Calculated properties

When Al5NiPtRu3 in P4mm (shear strain of +4.5% between the [001] and [100] directions) is calculated with r2SCAN, the electronic DOS in a window of about ±0.2 eV centered on the Fermi energy is 0.376 states/eV per atom, the energy difference ΔE with respect to the unstrained lattice is 9.545 meV atom⁻¹ and the shearing stress is 5.174 GPa. When PtAs in P63/mmc is calculated with HISS+SOC, the electronic DOS in a window of about ±0.2 eV centered on the Fermi energy is 0.313 states/eV per atom and the average Fermi velocity is 7.672 10⁵ m/s. We ran BEEF-vdW on Z phase (CrNbN) and found that its electronic DOS in a window of about ±0.2 eV centered on the Fermi energy is 0.404 states/eV per atom. We ran HSE06 on Al5Cu4Ir in P4/mmm and found that its electronic DOS in a window of about ±0.2 eV centered on the Fermi energy is 0.245 states/eV per atom. We ran HSE06 on In3Ni5 in Cmmm (-1.6% biaxial strain parallel to (010)) (remark: doubtful: the k-mesh, or the interpolation on it, may be too coarse) and found that its electronic DOS in a window of about ±0.2 eV centered on the Fermi energy is 0.409 states/eV per atom. We ran PBEsol on Au2Pd6V in C2/m (shear strain of +1.5% between the [001] and [010] directions) and found that its electronic DOS in a window of about ±0.2 eV centered on the Fermi energy is 0.988 states/eV per atom, its DOS spin polarization near EF is 28.86 %, its largest on-site spin moment is 0.708 Bohr magnetons, its energy difference ΔE with respect to the unstrained lattice is 1.007 meV atom⁻¹ and its shearing stress is 1.451 GPa. When AuIn2 in Fm-3m (+1.8% shear strain between [001] and [110]) is calculated with r2SCAN (remark: doubtful: the k-mesh, or the interpolation on it, may be too coarse), the electronic DOS in a window of about ±0.2 eV centered on the Fermi energy is 0.332 states/eV per atom and the average Fermi velocity is 11.99 10⁵ m/s. When Co4TaSc3 in P4/mmm (+1% biaxial strain parallel to (001)) is calculated with PBEsol, the electronic DOS in a window of about ±0.2 eV centered on the Fermi energy is 0.939 states/eV per atom, the energy difference ΔE with respect to the unstrained lattice is 1.733 meV atom⁻¹ and the mean in-plane stress (negative in compression) is 2.279 GPa.